Calculations on gaseous La(SH)2 (name: bis(sulfanyl)lanthanum) with ωB97M-V//ωB97X-D3(BJ) yield a La 6s weight in the hole orbital created by vertical ionization of 51 %, a La 5d weight in the hole orbital created by vertical ionization of 40 %, a weight of the vertical-ionisation hole orbital outside the span of the occupied free-atom shells of 8 % and a root-mean-square radius of the orbital emptied on vertical ionisation of 2.2 Å.

Calculations on gaseous La(NH2) (name: amidolanthanum) with ωB97M-V//ωB97X-D3(BJ) (remark: not a one-electron transition, so may not be a spectrum's first strong band) yield a La 6s weight in the hole orbital created by vertical ionization of 86 %, a La 5d weight in the hole orbital created by vertical ionization of 10 % and a root-mean-square radius of the orbital emptied on vertical ionisation of 2.5 Å.